Calculated properties

bare Mo(110), surface Mo atom (bonded to 10 Mo, and to 2 C of the adsorbate; 0.1 Å above the adsorbate-free surface's top heavy atom; one of 2 alike) beside intact adsorbed (benzene)(1,3-cyclohexadiene)ruthenium, coverage 0.89 per nm² | PBEsol ΔSCF on r²SCAN+rVV10 geometries (remark: its lab check passed, but had no case like this; partly dissociated, with a bond stretched by over 18%) | core-level Mo 3d5/2 binding energy (from the Fermi level, calibrated to one measured line) 227.67 eV | core-level Mo 3d5/2 binding-energy shift (relative to the substrate's own line) -0.23 eV